{"compound": "Sb16Te3", "space_group": "No. 166", "method": "r²SCAN+rVV10", "bulk modulus [GPa]": 39}
{"compound": "CsAgP2O6", "space_group": "No. 14", "method": "DFT-r2SCAN", "bulk modulus [GPa]": 36}